{"compound": "Mn2SeS", "space_group": "I-42d", "method": "r2SCAN+rVV10", "energy of formation [eV per atom]": -1.0}
{"compound": "TlLuYF7", "space_group": "Cmcm", "method": "DFT-r2SCAN", "energy of formation [eV per atom]": -3.9}
{"compound": "CaBiO2Cl", "space_group": "P21/m", "method": "r2SCAN+rVV10", "energy of formation [eV per atom]": -2.3}
{"compound": "KTaF6", "space_group": "P63/mmc", "method": "DFT-r2SCAN", "energy of formation [eV per atom]": -3.5}
{"compound": "NaLi5F6", "space_group": "C2/m", "method": "DFT-HSE06", "energy of formation [eV per atom]": -3.0}
{"compound": "Tl3PO4", "space_group": "Fm-3m", "method": "r2SCAN+rVV10", "energy of formation [eV per atom]": -1.6}
{"compound": "Sc3Ti2GeSi2", "space_group": "Cmcm", "method": "DFT-PBE", "energy of formation [eV per atom]": -0.7}
{"compound": "TcCo3P2", "space_group": "Pmn21", "method": "r2SCAN+rVV10", "energy of formation [eV per atom]": -0.5}
{"compound": "LiCuMn3S4", "space_group": "Pban", "method": "DFT-PBE", "energy of formation [eV per atom]": -0.7}
{"compound": "YRh2B2C", "space_group": "I4/mmm", "method": "DFT-r2SCAN", "energy of formation [eV per atom]": -0.7}
{"compound": "CsRbAu2I6", "space_group": "I-4m2", "method": "r2SCAN+rVV10", "energy of formation [eV per atom]": -0.8}
{"compound": "BeFe2O4", "space_group": "C2", "method": "r2SCAN+U", "energy of formation [eV per atom]": -1.8}
{"compound": "RbKAuSb", "space_group": "Pmmn", "method": "r2SCAN+rVV10", "energy of formation [eV per atom]": -0.6}
{"compound": "Mn3Ta6O11", "space_group": "P-3m1", "method": "DFT-r2SCAN", "energy of formation [eV per atom]": -2.4}
{"compound": "Li5Pd", "space_group": "P6322", "method": "DFT-r2SCAN", "energy of formation [eV per atom]": -0.2}
{"compound": "RbIn2SbO6", "space_group": "R-3", "method": "DFT-r2SCAN", "energy of formation [eV per atom]": -1.8}
{"compound": "LuCrF5", "space_group": "P4/m", "method": "r2SCAN+U", "energy of formation [eV per atom]": -3.6}
{"compound": "Na2AuBi", "space_group": "P63/mmc", "method": "DFT-r2SCAN", "energy of formation [eV per atom]": -0.4}
{"compound": "Cs6KO2Br", "space_group": "P-6m2", "method": "DFT-r2SCAN", "energy of formation [eV per atom]": -1.0}
{"compound": "Cs2CoFe2O6", "space_group": "I-42d", "method": "r2SCAN+U", "energy of formation [eV per atom]": -1.6}
{"compound": "(H3O)Co2F7·2H2O", "space_group": "Cm", "method": "r2SCAN+rVV10", "energy of formation [eV per atom]": -1.6}
{"compound": "Bi2SF4", "space_group": "R-3m", "method": "r2SCAN+rVV10", "energy of formation [eV per atom]": -2.1}
{"compound": "LaRuSiH", "space_group": "P4/nmm", "method": "DFT-r2SCAN", "energy of formation [eV per atom]": -0.9}
{"compound": "Li4Mo3O11", "space_group": "C2", "method": "DFT-r2SCAN", "energy of formation [eV per atom]": -2.2}